Computed values

We ran r2SCAN on the oxygen vacancy near the interface between Al2O3 and In-terminated InP(001) (0.7 Å into the amorphous Al2O3 from interface 2, the lower cation-terminated (001) face of InP against Al2O3, at a site bonded to 2 Al + 1 In) (remark: one site in one model; shallow levels aren't counted) and found that its stable charge across the gap of InP is 0.00 e.